Calculated properties

Task: estimate the r²SCAN result for LiTl (Pm-3m).
Answer: average Li Bader charge 0.86 e and average Tl Bader charge -0.86 e

Q: What does r²SCAN give for Pd2Au3Ga2 (C2/m)?
A: The average Pd Bader charge is -0.28 e, the average Au Bader charge is -0.26 e and the average Ga Bader charge is 0.66 e.

Q: What does r²SCAN+rVV10 give for Ba10 O3 Sb4 (I4/mmm)?
A: The average Ba Bader charge is 1.23 e, the average Sb Bader charge is -1.95 e and the average O Bader charge is -1.49 e.

Q: What does r²SCAN give for Rb2CmO3 (C2/m)?
A: The average Rb Bader charge is 0.81 e, the average QTAIM charge on Cm is 2.18 e and the average O Bader charge is -1.27 e.

Task: estimate the r²SCAN+U result for F6 K2 V1 (C2/m).
Answer: average K Bader charge 0.91 e, average V Bader charge 2.43 e and average F Bader charge -0.71 e

Task: estimate the r²SCAN result for SrMgAu (P4/nmm).
Answer: average Sr Bader charge 1.31 e, average Mg Bader charge 1.39 e and average Au Bader charge -2.70 e

Task: estimate the r²SCAN result for Cs1 Cu2 Se2 (I4/mmm).
Answer: average Cs Bader charge 0.78 e, average Cu Bader charge 0.45 e and average Se Bader charge -0.84 e

Task: estimate the r²SCAN+rVV10 result for La1 Te4 Y3 (Cmmm).
Answer: average La Bader charge 1.43 e, average Y Bader charge 1.64 e and average Te Bader charge -1.59 e

Task: estimate the r²SCAN result for TaNi2Zn (P4/mmm).
Answer: average Ta Bader charge 0.89 e, average Ni Bader charge -0.54 e and average Zn Bader charge 0.18 e

Q: What does r²SCAN give for Np1 O6 Pb1 Rb1 (Imma)?
A: The average Rb Bader charge is 0.93 e, the average Pb Bader charge is 2.19 e, the average Np Bader charge is 2.96 e and the average O Bader charge is -1.01 e.

Task: estimate the r²SCAN result for Sc4Ru3Cu (P4/mmm).
Answer: average Sc Bader charge 1.48 e, average Ru Bader charge -1.64 e and average Cu Bader charge -1.00 e

Q: What does r²SCAN+rVV10 give for C2 Co1 N2 S2 (C2/m)?
A: The average Co Bader charge is 1.20 e, the average C Bader charge is 0.61 e, the average N Bader charge is -1.40 e and the average S Bader charge is 0.19 e.